Calculations on hafnium ditelluride [Fd-3m, #227] with DFT-r2SCAN yield a total magnetic moment per atom of 0.00 μ_B/atom.

With DFT-r2SCAN, we obtain for a neutral N vacancy in La2GaN3 [C2/c, #15] (under nitrogen-rich conditions) an E_f of 2.37 eV.

With RPBE, we obtain for Cu3AsSe3S [Cm, #8] a ΔE_ads(OH) at the RPBE level of 0.66 eV.

With DFT-HSE06, we obtain for Ag4SnSe4 [Cmcm, #63] a calculated smallest valence-to-conduction band separation at the same k-point of 0.10 eV.

With an estimate of Ce³⁺'s light (r2SCAN+U ΔSCF and a learned potential's force constants, scaled to measurement), we obtain for KSr2Si4O10F [P-1, #2] an estimated E_em (Ce³⁺, 5d→4f) of 3.21 eV.

With r2SCAN, against HSE06's band edges, we obtain for Cl at an interstitial site in Sr2Ga2O5 [Pbca, #61] an E_C − E_D of 2.84 eV, a defect acceptor level above the valence band edge of 1.98 eV and an ionization energy of the deepest defect level, measured from the nearer band edge of 1.98 eV.

Calculations on ZnIn3AsSe4 [P1, #1] with r2SCAN+rVV10 yield a hydrogenic donor ionization energy E_D of 13.9 meV, an effective donor Bohr radius a_D of 47.4 Å and a static dielectric constant for point-charge screening of 10.9.

Calculations on Ta4Co5 [I4/mmm, #139] with DFT-r2SCAN yield a ΔH_f of -0.06 eV atom⁻¹.

Calculations on ordered Cd0.25Zn0.75Se [P-43m, #215] with r2SCAN, with the LDA for the positron yield a positron lifetime in the defect-free lattice of 239 ps.

Calculations on GdVO3 [Pnma] with r2SCAN+U yield a cell volume per atom of 11.5 Å³ per atom.

With r2SCAN+rVV10, we obtain for Rb2SnTe5 [I4/mcm, #140] a ΔH_f of -0.66 eV atom⁻¹.

With DFT-r2SCAN, we obtain for N at an interstitial site in ZrTaCu [P4/nmm, #129] a binding energy (BE) of one additional N atom of 3.25 eV, a relaxation volume of one N interstitial of 7.6 Å^3 and a M_tot(host cell + one N atom) − M_tot(host cell) of 0.00 μ_B.

Calculations on Ca16LaMo15O48 [P1, #1] with r2SCAN+U yield a highest magnetic moment on any atom of 1.12 μ_B, a saturation magnetisation μ_0M_s of 0.06 T and an energy by which FM order is favored over the best competing order of -37 meV per magnetic atom.

Calculations on ScFe4Al8 [I4/mmm, #139] with DFT-r2SCAN yield a modulus of rigidity (G) of 90 GPa and a Young's modulus of 218 GPa.

Calculations on the ilmenite iron(II) titanate(20-25) surface [R-3, #148] with DFT-r2SCAN yield a surface energy γ of 1.03 J m-2.

With r2SCAN+U, at the excited state's structure, we obtain for TlLaP2S6 [P2_1/c, #14] an energy gap from the Ce³⁺ 5d level up to the bottom of the conduction band of 0.60 eV.

Calculations on MnFe8Ga7Te8O48 [C2, #5] with DFT-HSE06 yield a calculated VBM–CBM gap of 2.12 eV.

Calculations on the Zn2GeSe4(103) surface [I-4, #82] with DFT-r2SCAN (remark: may be polar) yield a surface energy γ of 0.52 J m-2.

Calculations on BaYCuS3 [Cmcm, #63] with DFT-HSE06 yield a calculated smallest valence-to-conduction band separation at the same k-point of 2.36 eV.

Calculations on the Co4Al(312) surface [I4/m, #87] with DFT-r2SCAN yield a workfunction of 4.38 eV.

Calculations on Ge5As2Te8 [P-3m1] with r2SCAN+D4 yield an exfoliation energy (E_exf) of 17.9 meV Å⁻² and an exfoliation energy without dispersion correction of 5.8 meV Å⁻².

Calculations on Sr3Al2O6 [P21/c] with r2SCAN+rVV10 yield a cell volume per atom of 16.5 Å³ per atom.

With r2SCAN+rVV10, we obtain for InMoO4 [Cmmm, #65] (remark: the magnetic order is undecided) a total magnetic moment per atom of 0.17 μ_B/atom.

Calculations on Ag3SbS4 [Pmn21] with HSEsol yield a ΔH_f of -0.18 eV atom⁻¹.